formula	space group	case	method	remark	gallium-69 contact hyperfine constant [MHz]	Ga-69 dipolar hyperfine constant A_dip (A∥ = A_iso + 2A_dip) [MHz]
wurtzite GaN	P63mc	Al on Ga's site next to Mn on Ga's site, charge 0, spin 2, about Cs symmetry, nucleus: Ga with 4 N at 1.94 to 1.98 Å, 3.16 Å from the atom with the most spin	hybrid DFT (HSE06)	the isotropic part lacks core polarization	11.0	0.63
beta-Ga2O3	C2/m	Ir on Ga's site, charge +1, spin 1/2, on the Ga site with 6 O at a mean 2.00 Å, about Cs symmetry, nucleus: Ga with 4 O at 1.82 to 1.88 Å, 3.37 Å from the atom with the most spin, mean of 2 alike	DD-PBE0 on HSE06 geometries	the isotropic part lacks core polarization	-15.2	-0.46